Ba<sub>3</sub>AsI<sub>3</sub> [P2<sub>1</sub>3] by r2SCAN+rVV10 => mass density 5.32 g/cm3, energy above the convex hull of competing phases 62 meV/atom, E<sub>coh</sub> 3.85 eV atom⁻¹
rhombohedral Cr<sub>2</sub>S<sub>3</sub> by r2SCAN+rVV10 => mass density 3.93 g/cm3, energy above the convex hull of competing phases -55 meV/atom, E<sub>coh</sub> 4.40 eV atom⁻¹ [measured: density = 3.77 g/cm³ (rhombohedral); Cr2S3 (phase not stated): cohesive energy = 4.05 eV per atom (heats of formation)]
BiSeI [Pnma] by rev-vdW-DF2 => calculated energy gap 1.39 eV [measured: band gap = 1.32 eV (SbSI type)]
K2CaZrSe4 [C2/m] by HSE06 => calculated energy gap 1.59 eV